Calculated properties

formula  symmetry  system  functional  remark  result  measured
TiRh₂Pd  P4/mmm, tetragonal  -  r²SCAN  -  electronic density of states near the Fermi level (within about 0.4 eV) 0.800 states/eV per atom  -
ordered AlAs₀.₂Sb₀.₈  Imm2, orthorhombic  (100)-oriented surface, film thickness 8.6 Å  r²SCAN  -  surface energy σ 0.7 J m-2  -
2H-SiC  -  Si-site vanadium, sublattice concentration 1/18  r2SCAN+SOC  -  total magnetic moment per cell 1 μ_B; largest local spin magnetic moment μ_spin 0.983 μ_B; largest orbital moment magnitude on any atom 0.019 μ_B  -
ordered CdSe₀.₇₅Te₀.₂₅  P3m1, trigonal  neutral Cd antisite on the Te site (site 1 of 2), 48-atom host supercell, chemical potentials taken from the elemental phases  r2SCAN+D3(BJ)-ATM  doubtful: it includes the strain energy of another functional's geometry  formation energy 3.2 eV  -
ordered Mg₀.₂₅Zn₀.₇₅S  Cm, monoclinic  (010)-oriented surface, film thickness 3.8 Å  r2SCAN+D3(BJ)  doubtful: it includes the strain energy of another functional's geometry  surface energy σ 0.6 J m-2  -
chalcopyrite AgAlSe₂  -  Se-site P, sublattice concentration 1/16  LDA  -  computed largest energy gap near the Fermi level 0.824 eV; computed HOMO-LUMO gap 0.057 eV  undoped AgAlSe2 (chalcopyrite, I-42d): band gap = 2.55 eV
A15 Cr₃Pt  -  -  GGA-PBEsol  -  electronic density of states near the Fermi level (within about 0.4 eV) 1.368 states/eV per atom  -
Ca2O2Cl3  C2/m  (010) surface, 10.0 Å film  r²SCAN  -  surface energy σ 0.4 J m-2  -
ScMo₂Al₄  I4/mmm, tetragonal  (101)-oriented surface, film thickness 8.2 Å  r²SCAN  -  computed band gap 0.0 eV  -
Mg₂ZnSSe₂  Cmc2₁, orthorhombic  (100)-oriented surface, film thickness 6.2 Å  HSE  -  computed Eg^dir 3.521 eV  -
Ca₃PdGa₃Ge₂  P31m, trigonal  -  r²SCAN  -  electronic density of states near the Fermi level (within about 0.4 eV) 0.332 states/eV per atom  -
U₂PN₂  P3̄m1, trigonal  (101̄1)-oriented surface, film thickness 8.7 Å  GGA-PBEsol  -  computed band gap 0.0 eV  -
NbVI₆  P3̄1m, trigonal  neutral Cu interstitial defect, cell size N_atoms = 24  HSE06+D3(BJ)  doubtful: the run may have ended in a false, metastable or unconverged electronic or spin state  computed largest energy gap near the Fermi level 0.553 eV; computed HOMO-LUMO gap 0.098 eV; total magnetic moment per cell 7 μ_B  -
B19 MoRh  Pmma, orthorhombic  (100)-oriented surface, film thickness 8.8 Å  HSE  -  electronic density of states near the Fermi level (within about 0.2 eV) 0.680 states/eV per atom  -
SrAu₂Ag₂  I4/mmm, tetragonal  Ag-site In, sublattice concentration 1/10  HSE  -  ΔE_sub -0.5 eV  -
SrCaInN  Cmcm, orthorhombic  Ca-site Ba, sublattice concentration 1/8  HSE  -  electronic density of states near the Fermi level (within about 0.4 eV) 0.226 states/eV per atom  -
W₂MoS₅Te  P3m1, trigonal  S-site P (site 2 of 5), sublattice concentration 1/20  BEEF-vdW  -  ΔE_sub 1.5 eV  -
Ta7Ir  Pm-3  -  optB86b-vdW  -  electronic density of states near the Fermi level (within about 0.4 eV) 0.884 states/eV per atom  -
NiV2O6  Amm2  -  mBEEF  doubtful  electron effective mass 2.21 m₀  -
CoPS  Pmn2₁, orthorhombic  (010)-oriented surface, film thickness 17.5 Å  r2SCAN+rVV10  -  surface energy σ 1.9 J m-2  -
SnPb2P2Se6  P3  -  HSE  -  computed band gap 0.9 eV  -
Sr₂CoTcO₆  I4/m, tetragonal  (100)-oriented surface, film thickness 5.5 Å  N12  not the ground state  largest local spin magnetic moment μ_spin 2.260 μ_B  -
Ti₂Co₃NiAl₁₀  Amm2, orthorhombic  -  r2SCAN+rVV10  -  computed band gap 0.0 eV  -
CoPtSe₄  P2/m, monoclinic  freestanding sheet, layer count 1  HSE  -  computed band gap 0.0 eV  -